Relaxed structures from a DFT study of B on C's site at the C core of the Lomer edge dislocation in SiC (F-43m)

They can include metastable forms and reference structures, such as a clean host or a free molecule. Learned potentials proposed many of the starting structures, and made any amorphous part.

The defect in the dipole's cell (BC279Si280, net moment 0.6 μB), relaxed in r2SCAN:
560
Lattice="15.3561 -15.482 -1.5404 15.3562 15.482 1.5401 0 0 12.3218" pbc="T T T"
Si 15.319 -13.818 0.001
C 16.971 -12.724 0.001
C 13.92 -12.65 0.001
Si 15.75 -9.397 0
Si 18.83 -9.443 0
Si 12.739 -9.322 0
Si 9.729 -9.21 0
C 20.429 -8.358 0
C 14.276 -8.266 0
C 17.313 -8.305 0
C 8.188 -8.196 0
C 11.271 -8.209 0
Si 6.649 -5.162 0.001
Si 9.725 -5.162 0
Si 12.733 -5.073 0
Si 15.726 -4.989 0
Si 18.811 -4.946 0
Si 21.95 -4.892 0
Si 25.138 -4.892 0.001
C 8.188 -4.177 0
C 5.179 -4.059 0.001
C 11.195 -4.059 0
C 14.158 -3.904 0
C 17.201 -3.858 0
C 20.303 -3.79 0
C 26.785 -3.791 0.001
B 23.544 -3.693 0
Si 7.037 -1.041 0.001
Si 9.337 -1.04 0
Si 4.181 -0.676 0.001
Si 12.192 -0.675 0
Si 1.131 -0.58 0.001
Si 15.243 -0.58 0
Si 18.348 -0.514 0
Si 28.739 -0.514 0.001
Si 21.541 -0.368 0
Si 25.547 -0.368 0.001
C 15.072 -14.902 1.542
Si 14.078 -11.564 1.541
Si 17.127 -11.631 1.541
C 18.76 -10.563 1.541
C 15.666 -10.489 1.541
C 12.677 -10.376 1.541
Si 8.187 -7.184 1.54
Si 11.273 -7.188 1.541
Si 14.288 -7.197 1.54
Si 17.327 -7.193 1.54
Si 20.436 -7.21 1.546
Si 23.544 -7.206 1.542
C 6.641 -6.177 1.541
C 9.735 -6.177 1.54
C 12.777 -6.119 1.54
C 15.785 -6.082 1.54
C 18.863 -6.077 1.54
Si 8.187 -3.175 1.541
Si 5.251 -3.017 1.541
Si 11.123 -3.017 1.54
Si 14.037 -2.82 1.54
Si 17.091 -2.757 1.539
Si 20.253 -2.665 1.536
Si 26.835 -2.666 1.537
C 6.771 -2.049 1.541
C 9.603 -2.049 1.54
C 3.933 -1.757 1.541
C 12.442 -1.756 1.54
C 15.458 -1.666 1.54
C 18.549 -1.605 1.541
C 28.539 -1.606 1.542
Si 6.239 1.438 1.541
Si 10.135 1.438 1.541
Si 3.053 1.6 1.541
Si 13.321 1.601 1.54
Si 16.412 1.664 1.54
Si 19.432 1.759 1.541
Si 27.655 1.759 1.542
Si 22.255 2.079 1.54
Si 24.833 2.079 1.541
C 8.188 2.409 1.541
C 4.782 2.655 1.541
C 11.593 2.655 1.541
C 14.76 2.757 1.541
C 17.812 2.832 1.541
C 20.703 3.046 1.541
C 26.386 3.046 1.541
C 23.544 3.321 1.541
Si 6.623 5.947 1.541
Si 9.752 5.948 1.541
Si 12.901 6.039 1.541
Si 15.981 6.085 1.541
Si 18.992 6.161 1.54
Si 22.002 6.273 1.54
C 8.188 7.107 1.541
C 11.302 7.124 1.541
C 14.418 7.176 1.541
C 17.455 7.216 1.541
C 20.461 7.274 1.541
Si 18.998 10.409 1.541
Si 12.921 10.536 1.541
Si 16.005 10.493 1.541
C 14.531 11.624 1.541
C 17.573 11.577 1.541
C 21.971 -6.06 1.552
Si 23.545 -2.52 1.56
C 21.742 -1.454 1.555
C 25.346 -1.454 1.556
Si 15.318 -13.819 3.082
C 16.971 -12.725 3.081
C 13.92 -12.649 3.082
Si 15.751 -9.397 3.081
Si 18.829 -9.445 3.083
Si 12.739 -9.321 3.081
Si 9.729 -9.209 3.081
C 20.427 -8.362 3.085
C 14.277 -8.265 3.081
C 17.313 -8.305 3.081
C 8.188 -8.195 3.081
C 11.271 -8.208 3.081
Si 6.648 -5.162 3.081
Si 9.726 -5.162 3.081
Si 12.735 -5.073 3.08
Si 15.733 -4.989 3.08
Si 18.824 -4.948 3.078
Si 21.973 -4.881 3.075
Si 25.116 -4.882 3.076
C 8.187 -4.178 3.081
C 5.178 -4.059 3.081
C 11.197 -4.059 3.08
C 14.163 -3.905 3.08
C 17.213 -3.858 3.08
C 20.339 -3.79 3.079
C 26.749 -3.79 3.08
C 23.544 -3.69 3.111
Si 7.037 -1.04 3.081
Si 9.337 -1.04 3.081
Si 4.18 -0.676 3.082
Si 12.193 -0.675 3.081
Si 1.13 -0.581 3.082
Si 15.244 -0.58 3.08
Si 18.35 -0.513 3.08
Si 28.738 -0.514 3.081
Si 21.537 -0.361 3.082
Si 25.552 -0.361 3.084
C 5.901 0.378 3.081
C 10.474 0.378 3.081
C 2.802 0.517 3.082
C 13.572 0.517 3.081
C 16.659 0.58 3.081
C 19.751 0.683 3.085
C 27.337 0.682 3.086
C 22.726 1.07 3.083
C 24.362 1.069 3.084
Si 8.188 3.58 3.081
Si 4.91 3.762 3.081
Si 11.465 3.763 3.081
Si 14.604 3.851 3.081
Si 17.653 3.918 3.081
Si 20.608 4.097 3.08
Si 26.48 4.097 3.081
Si 23.544 4.284 3.081
C 6.597 4.781 3.081
C 9.778 4.781 3.081
C 12.971 4.919 3.082
C 16.065 4.992 3.081
C 19.054 5.106 3.081
C 22.013 5.269 3.081
C 25.075 5.268 3.081
Si 11.296 8.272 3.087
Si 14.405 8.289 3.082
Si 17.443 8.285 3.081
Si 20.458 8.294 3.081
C 9.761 9.421 3.093
C 12.869 9.405 3.082
C 15.946 9.399 3.082
C 18.954 9.363 3.081
Si 14.64 12.725 3.081
Si 17.693 12.661 3.081
C 16.273 13.815 3.082
C 15.07 -14.904 4.622
Si 14.078 -11.563 4.622
Si 17.126 -11.632 4.622
C 18.759 -10.564 4.622
C 15.666 -10.489 4.621
C 12.678 -10.375 4.621
Si 8.187 -7.184 4.621
Si 11.273 -7.188 4.621
Si 14.289 -7.197 4.621
Si 17.328 -7.192 4.62
Si 20.438 -7.205 4.62
Si 23.544 -7.209 4.621
C 6.64 -6.177 4.621
C 9.735 -6.177 4.621
C 12.778 -6.118 4.621
C 15.788 -6.082 4.62
C 18.867 -6.075 4.62
C 21.988 -6.038 4.622
Si 8.187 -3.175 4.621
Si 5.25 -3.017 4.622
Si 11.124 -3.017 4.621
Si 14.039 -2.82 4.62
Si 17.096 -2.758 4.62
Si 20.259 -2.668 4.618
Si 26.83 -2.668 4.62
Si 23.545 -2.546 4.626
C 6.771 -2.05 4.621
C 9.603 -2.049 4.621
C 3.931 -1.758 4.622
C 12.443 -1.757 4.62
C 15.462 -1.667 4.62
C 18.557 -1.608 4.62
C 28.531 -1.609 4.621
C 21.767 -1.476 4.623
C 25.321 -1.476 4.623
Si 6.238 1.437 4.622
Si 10.135 1.438 4.621
Si 3.052 1.6 4.622
Si 13.322 1.6 4.621
Si 16.413 1.664 4.621
Si 19.432 1.76 4.622
Si 27.655 1.76 4.623
Si 22.255 2.082 4.621
Si 24.833 2.082 4.622
C 8.188 2.408 4.621
C 4.782 2.654 4.621
C 11.593 2.654 4.621
C 14.761 2.757 4.621
C 17.812 2.833 4.622
C 20.702 3.047 4.622
C 26.386 3.047 4.622
C 23.544 3.323 4.622
Si 6.623 5.945 4.622
Si 9.753 5.945 4.623
Si 12.902 6.037 4.623
Si 15.981 6.086 4.622
Si 18.992 6.161 4.621
Si 22.002 6.274 4.621
C 8.188 7.105 4.623
C 11.305 7.119 4.626
C 14.418 7.176 4.622
C 17.455 7.216 4.622
C 20.461 7.274 4.621
Si 18.995 10.41 4.621
Si 12.908 10.533 4.62
Si 15.998 10.493 4.621
C 14.518 11.623 4.621
C 17.568 11.576 4.622
Si 15.318 -13.819 6.162
C 16.97 -12.726 6.161
C 13.919 -12.649 6.16
Si 15.751 -9.396 6.161
Si 18.83 -9.443 6.161
Si 12.74 -9.321 6.162
Si 9.729 -9.209 6.162
C 20.432 -8.356 6.161
C 14.277 -8.265 6.161
C 17.315 -8.304 6.161
C 8.188 -8.195 6.162
C 11.271 -8.208 6.161
Si 6.648 -5.162 6.162
Si 9.726 -5.162 6.161
Si 12.736 -5.072 6.161
Si 15.733 -4.989 6.161
Si 18.824 -4.949 6.161
Si 21.97 -4.882 6.161
Si 25.118 -4.882 6.162
C 8.187 -4.178 6.161
C 5.177 -4.059 6.162
C 11.197 -4.059 6.161
C 14.164 -3.905 6.161
C 17.215 -3.858 6.16
C 20.34 -3.79 6.161
C 26.748 -3.791 6.162
C 23.544 -3.692 6.161
Si 7.037 -1.04 6.162
Si 9.337 -1.04 6.161
Si 4.179 -0.676 6.162
Si 12.194 -0.675 6.161
Si 1.127 -0.582 6.162
Si 15.246 -0.581 6.161
Si 18.353 -0.515 6.16
Si 28.734 -0.516 6.162
Si 21.548 -0.368 6.16
Si 25.54 -0.368 6.162
C 5.9 0.377 6.161
C 10.475 0.377 6.161
C 2.801 0.516 6.162
C 13.573 0.516 6.161
C 16.661 0.579 6.161
C 19.757 0.677 6.161
C 27.331 0.677 6.162
C 22.726 1.069 6.161
C 24.361 1.068 6.162
Si 8.188 3.578 6.162
Si 4.909 3.761 6.162
Si 11.465 3.761 6.162
Si 14.605 3.851 6.162
Si 17.653 3.919 6.161
Si 20.608 4.098 6.161
Si 26.48 4.098 6.162
Si 23.544 4.286 6.161
C 6.597 4.779 6.162
C 9.778 4.779 6.162
C 12.972 4.918 6.163
C 16.065 4.993 6.162
C 19.054 5.107 6.162
C 22.013 5.27 6.161
C 25.075 5.27 6.161
Si 11.294 8.277 6.161
Si 14.403 8.29 6.162
Si 17.442 8.286 6.162
Si 20.457 8.295 6.161
C 9.744 9.443 6.163
C 12.864 9.407 6.162
C 15.943 9.4 6.162
C 18.953 9.363 6.162
Si 14.635 12.724 6.161
Si 17.691 12.661 6.162
C 16.269 13.814 6.162
C 15.072 -14.903 7.702
Si 14.078 -11.564 7.701
Si 17.126 -11.632 7.701
C 18.759 -10.564 7.7
C 15.666 -10.489 7.701
C 12.677 -10.376 7.701
Si 8.187 -7.184 7.702
Si 11.273 -7.188 7.702
Si 14.289 -7.197 7.701
Si 17.328 -7.192 7.701
Si 20.438 -7.205 7.702
Si 23.544 -7.209 7.702
C 6.64 -6.177 7.702
C 9.735 -6.177 7.702
C 12.778 -6.118 7.701
C 15.788 -6.082 7.701
C 18.867 -6.075 7.701
C 21.988 -6.038 7.7
Si 8.187 -3.175 7.701
Si 5.25 -3.017 7.702
Si 11.124 -3.017 7.701
Si 14.039 -2.82 7.701
Si 17.096 -2.758 7.701
Si 20.258 -2.668 7.703
Si 26.83 -2.668 7.704
Si 23.545 -2.546 7.697
C 6.771 -2.05 7.702
C 9.603 -2.049 7.701
C 3.931 -1.758 7.702
C 12.443 -1.756 7.701
C 15.462 -1.667 7.701
C 18.557 -1.609 7.701
C 28.531 -1.609 7.702
C 21.767 -1.475 7.699
C 25.321 -1.476 7.7
Si 6.238 1.436 7.702
Si 10.135 1.437 7.701
Si 3.051 1.599 7.702
Si 13.322 1.6 7.701
Si 16.413 1.663 7.7
Si 19.433 1.76 7.699
Si 27.655 1.76 7.701
Si 22.255 2.083 7.7
Si 24.833 2.082 7.702
C 8.188 2.407 7.702
C 4.781 2.653 7.702
C 11.594 2.653 7.701
C 14.761 2.756 7.701
C 17.812 2.832 7.7
C 20.702 3.047 7.701
C 26.386 3.047 7.701
C 23.544 3.323 7.7
Si 6.624 5.945 7.702
Si 9.752 5.945 7.702
Si 12.901 6.039 7.702
Si 15.98 6.086 7.702
Si 18.992 6.162 7.701
Si 22.001 6.274 7.702
C 8.188 7.107 7.702
C 11.3 7.126 7.702
C 14.416 7.177 7.702
C 17.454 7.216 7.702
C 20.46 7.274 7.702
Si 18.995 10.41 7.702
Si 12.907 10.533 7.702
Si 15.998 10.493 7.702
C 14.516 11.623 7.702
C 17.567 11.576 7.702
Si 15.319 -13.819 9.242
C 16.971 -12.724 9.242
C 13.92 -12.65 9.241
Si 15.75 -9.397 9.241
Si 18.829 -9.445 9.239
Si 12.739 -9.321 9.242
Si 9.729 -9.209 9.242
C 20.426 -8.362 9.237
C 14.276 -8.266 9.241
C 17.313 -8.306 9.241
C 8.188 -8.196 9.242
C 11.271 -8.209 9.242
Si 6.648 -5.162 9.242
Si 9.726 -5.162 9.242
Si 12.735 -5.072 9.241
Si 15.733 -4.989 9.242
Si 18.824 -4.948 9.243
Si 21.972 -4.881 9.247
Si 25.116 -4.882 9.247
C 8.187 -4.177 9.242
C 5.178 -4.059 9.242
C 11.197 -4.059 9.241
C 14.163 -3.905 9.241
C 17.213 -3.858 9.241
C 20.339 -3.79 9.242
C 26.749 -3.79 9.243
C 23.544 -3.69 9.211
Si 7.037 -1.041 9.242
Si 9.337 -1.04 9.241
Si 4.18 -0.676 9.242
Si 12.193 -0.675 9.241
Si 1.13 -0.581 9.243
Si 15.244 -0.58 9.241
Si 18.35 -0.513 9.241
Si 28.738 -0.514 9.243
Si 21.537 -0.36 9.239
Si 25.552 -0.361 9.241
C 5.901 0.377 9.242
C 10.474 0.378 9.242
C 2.803 0.517 9.242
C 13.572 0.517 9.241
C 16.659 0.58 9.241
C 19.751 0.683 9.236
C 27.337 0.682 9.237
C 22.726 1.07 9.239
C 24.362 1.069 9.24
Si 8.188 3.578 9.241
Si 4.909 3.761 9.241
Si 11.465 3.761 9.241
Si 14.605 3.85 9.241
Si 17.654 3.918 9.241
Si 20.608 4.097 9.241
Si 26.48 4.096 9.242
Si 23.544 4.284 9.242
C 6.597 4.779 9.241
C 9.779 4.779 9.241
C 12.972 4.917 9.241
C 16.065 4.992 9.242
C 19.054 5.106 9.242
C 22.013 5.269 9.242
C 25.075 5.268 9.242
Si 11.294 8.277 9.243
Si 14.403 8.29 9.243
Si 17.442 8.285 9.242
Si 20.457 8.295 9.242
C 9.744 9.443 9.241
C 12.864 9.407 9.243
C 15.943 9.399 9.242
C 18.953 9.363 9.242
Si 14.635 12.724 9.243
Si 17.691 12.661 9.242
C 16.269 13.814 9.242
C 15.074 -14.902 10.783
Si 14.078 -11.564 10.782
Si 17.127 -11.631 10.782
C 18.76 -10.563 10.781
C 15.666 -10.489 10.782
C 12.677 -10.376 10.782
Si 8.187 -7.184 10.782
Si 11.273 -7.188 10.782
Si 14.288 -7.197 10.781
Si 17.327 -7.193 10.781
Si 20.436 -7.21 10.776
Si 23.544 -7.206 10.78
C 6.641 -6.177 10.782
C 9.735 -6.177 10.782
C 12.777 -6.119 10.781
C 15.785 -6.082 10.781
C 18.862 -6.077 10.781
C 21.971 -6.061 10.77
Si 8.187 -3.175 10.782
Si 5.251 -3.017 10.782
Si 11.123 -3.017 10.782
Si 14.037 -2.82 10.781
Si 17.091 -2.757 10.782
Si 20.253 -2.666 10.785
Si 26.835 -2.666 10.787
Si 23.544 -2.52 10.762
C 6.771 -2.049 10.782
C 9.603 -2.049 10.782
C 3.933 -1.757 10.783
C 12.442 -1.756 10.782
C 15.458 -1.666 10.781
C 18.549 -1.605 10.78
C 28.539 -1.606 10.782
C 21.742 -1.454 10.766
C 25.346 -1.454 10.767
Si 6.239 1.437 10.782
Si 10.135 1.438 10.782
Si 3.053 1.6 10.782
Si 13.321 1.6 10.781
Si 16.412 1.664 10.781
Si 19.432 1.759 10.78
Si 27.655 1.759 10.782
Si 22.255 2.079 10.781
Si 24.833 2.079 10.782
C 8.188 2.408 10.782
C 4.782 2.654 10.782
C 11.593 2.654 10.782
C 14.76 2.757 10.782
C 17.812 2.832 10.781
C 20.703 3.046 10.781
C 26.386 3.046 10.782
C 23.544 3.321 10.782
Si 6.623 5.945 10.781
Si 9.753 5.945 10.781
Si 12.902 6.037 10.78
Si 15.981 6.085 10.782
Si 18.992 6.161 10.782
Si 22.002 6.273 10.782
C 8.188 7.105 10.78
C 11.305 7.119 10.778
C 14.418 7.176 10.782
C 17.455 7.216 10.782
C 20.461 7.274 10.782
Si 18.995 10.41 10.782
Si 12.908 10.533 10.785
Si 15.998 10.493 10.783
C 14.518 11.623 10.783
C 17.568 11.577 10.783
C 5.901 0.378 12.323
C 10.473 0.378 12.322
C 2.803 0.517 12.323
C 13.571 0.518 12.322
C 16.657 0.58 12.322
C 19.751 0.681 12.322
C 27.337 0.68 12.323
C 22.726 1.068 12.322
C 24.362 1.067 12.322
Si 8.188 3.58 12.322
Si 4.91 3.762 12.322
Si 11.465 3.763 12.322
Si 14.604 3.851 12.322
Si 17.653 3.918 12.322
Si 20.608 4.096 12.322
Si 26.48 4.096 12.322
Si 23.544 4.283 12.322
C 6.597 4.781 12.322
C 9.778 4.781 12.322
C 12.971 4.919 12.322
C 16.066 4.992 12.322
C 19.054 5.106 12.322
C 22.013 5.268 12.322
C 25.075 5.268 12.322
Si 11.296 8.272 12.317
Si 14.405 8.289 12.322
Si 17.443 8.285 12.322
Si 20.458 8.294 12.322
C 9.761 9.421 12.311
C 12.869 9.405 12.323
C 15.946 9.399 12.323
C 18.954 9.363 12.323
Si 14.64 12.725 12.324
Si 17.693 12.661 12.323
C 16.273 13.815 12.323
